- SnB6O4N4 [C2]: r2SCAN net magnetization 0.00 μ_B/atom
- NiSiSe [No. 198]: PBE net magnetization 0.00 μ_B/atom
- Sc4Mg2NiSi3 [No. 38]: r2SCAN ρ 3.36 g/cm³, energy above the convex hull of competing phases 74 meV atom⁻¹, E_coh 4.43 eV/atom, DOS(E_F) 0.45 per eV per atom
- NaRh2As2 [No. 139]: r2SCAN net magnetization 0.00 μ_B/atom
- Si2H5Cl2 [No. 1]: r2SCAN+D4 calculated lowest direct bandgap 3.45 eV
- AcTiO3 [Pm-3m]: r2SCAN ρ 8.40 g/cm³, energy above the convex hull of competing phases -23 meV atom⁻¹, E_coh 6.85 eV/atom, DOS(E_F) 0.35 per eV per atom
- Be4OF6 [F-43m]: PBE volume 10.3 Å^3/atom
- Be3CrO5H [No. 164]: r2SCAN+rVV10 ρ 3.61 g/cm³, energy above the convex hull of competing phases 41 meV atom⁻¹, E_coh 5.76 eV/atom
- CaCu5-type GdCo5: PBE ρ 8.99 g/cm³, energy above the convex hull of competing phases 17 meV atom⁻¹, E_coh 4.90 eV/atom, DOS(E_F) 1.55 per eV per atom; vs measured: density = 8.828 g/cm³ (CaCu5 type, X-ray density)
- K3ReO2(CN)4 [No. 2]: r2SCAN ρ 2.72 g/cm³, E_coh 5.31 eV/atom
- Mg5As2O10 [No. 2]: PBE net magnetization 0.00 μ_B/atom
- Hg3S2Cl2 [No. 63]: r2SCAN net magnetization 0.00 μ_B/atom
- Al3RhO6 [No. 5]: r2SCAN+rVV10 E_form -2.72 eV/atom
- K2Ag2F9 [No. 12]: r2SCAN+rVV10 (remark: the magnetic order is undecided) net magnetization 0.00 μ_B/atom
- LaCrO4 [No. 180]: r2SCAN+U calculated lowest direct bandgap 0.59 eV
- MgTaRh2 [Fm-3m]: PBE E_form -0.56 eV/atom